| Crystal | Theory | Remark | Result |
|---|---|---|---|
| Fm-3m Cu(100) on Pbca HfO2(010) | r2SCAN+rVV10 with HSE06 band edges | this method failed a lab check: a barrier's change between two metals on one substrate | n-type Schottky barrier height 1.81 eV; p-type Schottky barrier height 4.20 eV |
| Fm-3m SrO(100) on R-3m LiRhO2(0001) | r2SCAN+rVV10 | - | work per unit area to separate the interface into two free surfaces 1.45 J/m2; closest atomic contact across the interface 1.74 Å; interface dipole 0.738 eV |